Computed values

amorphous ternary oxide containing gallium and zinc in a mole ratio of 1 to 1, O atom (neighbours Ga at 1.81 Å (which has 4 O), Ga at 1.82 Å (4 O), Zn at 2.03 Å (5 O)), defect-free, quenched sample 5; LAK ΔSCF on r2SCAN geometries (remark: not checked against measurements; a learned potential made the glass); O 1s binding energy relative to the average for oxygen in the defect-free film: 0.00 eV
single-layer HfSe2 stacked on polar single-layer CuBiP2Se6, √3×√3 on 1×1 cells, rotated by 30°, the polar layer strained to fit; r2SCAN+rVV10 (remark: not checked against measurements); isotropic in-plane strain imposed on the CuBiP2Se6 layer: -1 %; unsigned potential step across a free-standing CuBiP2Se6 layer on this lattice: 0.299 V; isotropic in-plane strain imposed on the HfSe2 layer: 0.00 %